| crystal | space group | functional | formation energy [eV per atom] |
|---|---|---|---|
| Al2CuIr | Cmme | r2SCAN meta-GGA | -0.72 |